First-principles data

| formula | space group | case | functional | remark | result | expt. |
|---|---|---|---|---|---|---|
| BiSeO | I4/mmm | +2% uniaxial strain along [001] | PBEsol+D3 | - | calculated smallest direct gap 0.442 eV | - |
| Al2BrCuSe3 | Cm, #8 | - | B3PW91 | - | calculated smallest direct gap 2.780 eV | - |
| N2SiZn | R3m, #160 | at 3 GPa | CAM-B3LYP | - | calculated smallest direct gap 5.475 eV | - |
| CdK2S4Sn | I-42m, #121 | - | BLYP | - | calculated smallest direct gap 2.279 eV | - |
| monoclinic GaTe | C2/m | - | HSEsol | - | calculated smallest direct gap 1.570 eV | band gap = 1.69 eV (298 K) |
| ordered Ba0.5Sr0.25Ca0.25S | Cmmm, #65 | - | r2SCAN | - | calculated smallest direct gap 2.637 eV | - |
| KAsO3 | R-3 | - | DD-RSH-CAM | - | calculated smallest direct gap 7.269 eV | - |
| BeBiO3 | R3, #146 | - | DD-r2SCANH | - | calculated smallest direct gap 2.726 eV | - |
| BrLu3O4 | P4/mmm, #123 | fixed La3O4Br cell | HSE06 | - | calculated smallest direct gap 3.686 eV | - |
| Mg2S3Zn | P6_3/mcm, #193 | - | SCAN | - | calculated smallest direct gap 2.685 eV | - |
| ordered Cd0.5Hg0.5Te | R3m, #160 | - | HSE06 | - | calculated smallest direct gap 0.519 eV | - |
| Al2InN3 | P3m1, #156 | ε_[0001] = +2%, uniaxial | PBEsol | - | calculated smallest direct gap 0.954 eV | - |
| Hf2O7Y2 | C2/m, #12 | - | DD-r2SCANH | - | calculated smallest direct gap 7.443 eV | - |
| Bi2O2Se | I4/mmm, #139 | ε_[001] = +0.5%, uniaxial | HSE06 | - | calculated smallest direct gap 2.261 eV | - |
| AsBa2O6Y | Fm-3m, #225 | fixed Ba2ScAsO6 cell | SOGGA | - | calculated smallest direct gap 4.242 eV | - |
| Pb3Se2Sn3Te4 | C2/m, #12 | under biaxial strain of -1.5% in the (010) plane | mBEEF | - | calculated smallest direct gap 0.253 eV | - |
| BaO8Si2Sr2Zn | P-3m1, #164 | - | PBEsol | - | calculated smallest direct gap 4.643 eV | - |
| Sr2MgSb2 | Cmc21 | -2.4% uniaxial strain along [001], other dimensions held | AM05 | - | calculated smallest direct gap 0.893 eV | - |
| Al5As5Ga2Sb2 | R3m, #160 | - | HSE06 | - | calculated smallest direct gap 1.125 eV; hole mass (harmonic mean over directions) 0.213 m_e | - |
| Mg5Se2Te3 | I-4m2 | +0.8% uniaxial strain along [001] | HSEsol | - | calculated smallest direct gap 2.892 eV | - |
| ScSe2Tl | P6_3/mmc, #194 | fixed YTlSe2 cell | HSE06 | - | calculated smallest direct gap 2.112 eV | - |
| ordered Ga0.25Al0.75P0.5As0.5 | Amm2, #38 | at 4 GPa | LDA | - | calculated smallest direct gap 1.289 eV | - |
| GaN | P4_2/mnm, #136 | - | r2SCAN | - | calculated smallest direct gap 2.310 eV | GaN (2H, P63mc): band gap = 3.4 eV |
| Cu2S3SeSnZn | P1, #1 | +2% strain along [010], no Poisson relaxation | PBEsol | doubtful: the gap is so narrow that the bands may be crossed or inverted | calculated smallest direct gap 0.035 eV | - |